DFT results

Ac5Sn3O [P63/mcm] by r2SCAN+rVV10 → volume per atom 32.4 Å3/atom
GdAlB$_2$O$_6$ [R$\bar{3}$], temperature: 300 by Boltzmann equation in PET-OMat, on a structure that the potential relaxed and DFT didn't → wave-like tunneling fraction of κ$_L$ at 300 K from the Boltzmann transport equation with a machine learning potential 7.01 %, 4ph share of the total scattering rate of heat-carrying phonons at 300 K (phonon BTE with an ML potential) 5.3 %, phonon MFP at 50% of cumulative κ$_L$ at 300 K from the Boltzmann transport equation with an MLIP 19.3 nm, phonon thermal conductivity along a at 300 K from the BTE with MLIP force constants 6.49 W m⁻¹ K⁻¹, lattice thermal conductivity κ$_b$ at 300 K from BTE calculations with an ML potential 6.49 W m⁻¹ K⁻¹, MLIP-based BTE lattice thermal conductivity along c at 300 K 6.50 W m⁻¹ K⁻¹
AgGaGeSiP$_4$ [I$\bar{4}$], carriers: holes, per-atom: 0.1 by r2SCAN → superconducting critical temperature T$_c$ at a hole concentration of 0.1 per atom in r2SCAN 1.8 K, anisotropic T$_c$ at a doping of 0.1 holes per atom (r2SCAN) 1.9 K, λ (r2SCAN, 0.1 holes/atom) 0.51, logarithmic average frequency of the Eliashberg function α²F(ω) from r2SCAN with 0.1 doped holes per atom 14.6 meV
Ga$_4$HfSe$_6$ [R$\bar{3}$m] by r2SCAN+D4 → shear modulus G 18 GPa, tensile modulus 45 GPa
Sc$_5$Pt$_2$Au$_3$PbSn$_2$Bi$_2$ [Imm2], temperature: 300, bands: hse06, carriers: holes, doping: 19 by r2SCAN's bands fitted to HSE06's (with spin-orbit coupling) → E$_g$ of the adopted band structure in HSE06 with spin-orbit interaction 0.26 eV
ZrCuAl4 [I4/mmm] by r2SCAN → enthalpy of formation -0.42 eV atom⁻¹
ordered Hg$_{0.25}$Cd$_{0.25}$Zn$_{0.5}$S [I$\bar{4}$2m] by an optimally tuned hybrid with spin-orbit coupling → theoretical energy gap 2.45 eV
Hf$_2$CoRhSb$_2$ [I$\bar{4}$2d], gap: G0W0, wavelength: 365, period: 100, width: 30, height: 150 by Meep, on r2SCAN with the gap of G0W0 from r2SCAN → wire-grid PER at 365 nm 50.8 dB, wire grid polarizer transmission (365 nm) 53 %
LiMg$_3$Ti$_2$B$_{12}$ [P6mm] by r2SCAN → net spin moment 0.00 μ_B/atom
La5Pb2Ge2 [Cmce], (100) surface by r2SCAN → surface energy γ 0.78 J/m2
Na$_4$ScAs [I4/mmm] by r2SCAN → volume per atom 32.5 Å3/atom
Co$_2$Pt$_3$O$_8$ [C2/m] by r2SCAN+U → ρ 9.20 g/cm3
LaMgZnNbN4 [P1] by r2SCAN with independent particles and HSE06's gap → Abbe no. 15.5, spread in the absorption edge across light polarizations 0.10 eV, independent-particle electronic dielectric constant 6.28, maximum theoretical power conversion efficiency (PCE) of a solar absorber layer 500 nm thick 1.0 %, linear absorption coefficient at a wavelength of 589 nm 0.00 per μm
InTaO$_3$ [Fd$\bar{3}$m] by r2SCAN → ρ 7.71 g/cm3, crystal binding energy relative to isolated atoms 6.21 eV atom⁻¹, density of states at the Fermi level 0.054 per eV per atom
Fe$_4$Co$_3$Ni [Im$\bar{3}$m] by r2SCAN → volume per atom 11.4 Å3/atom
HoCuO3 [Cmc21], no spin by r2SCAN+U → enthalpy of formation -2.32 eV atom⁻¹
Ge2SeS [P21/m] by HSE06 with spin-orbit coupling where it matters, over all directions → m$_e$* 0.25 m_e
BaSrGe [Pnma] by r2SCAN → net spin moment 0.00 μ_B/atom
InGaO$_3$ [P6$_3$/mmc], temperature: 300 by Boltzmann equation in PET-MAD, on a structure that the potential relaxed and DFT didn't → wave-like tunneling fraction of κ$_L$ at 300 K from the Boltzmann transport equation with a machine learning potential 1.33 %, 4ph share of the total scattering rate of heat-carrying phonons at 300 K (phonon BTE with an ML potential) 4.2 %, phonon MFP at 50% of cumulative κ$_L$ at 300 K from the Boltzmann transport equation with an MLIP 87.8 nm, phonon thermal conductivity along a at 300 K from the BTE with MLIP force constants 24.62 W m⁻¹ K⁻¹, lattice thermal conductivity κ$_b$ at 300 K from BTE calculations with an ML potential 24.62 W m⁻¹ K⁻¹, MLIP-based BTE lattice thermal conductivity along c at 300 K 18.47 W m⁻¹ K⁻¹
MoO$_2$Cl$_2$ [Cc] by r2SCAN → volume per atom 22.0 Å3/atom
(10$\bar{1}$)-oriented P$_2$O$_5$ surface [C2/c] by r2SCAN → surface energy γ 0.58 J/m2
Sc$_2$Ti$_3$B$_{10}$ [P6/mmm] by r2SCAN → enthalpy of formation -1.03 eV atom⁻¹
tetragonal chalcocite (Cu$_2$S), temperature: 600, bands: hse06, carriers: holes, doping: 19 by r2SCAN's bands fitted to HSE06's (with spin-orbit coupling) → E$_g$ of the adopted band structure in HSE06 with spin-orbit interaction 1.46 eV
LaBr$_2$ [I4/mmm] by rev-vdW-DF2 → ρ 5.70 g/cm3, E$_{compound}$ − E$_{competing}$ phases -1 meV per atom, density of states at the Fermi level 0.37 per eV per atom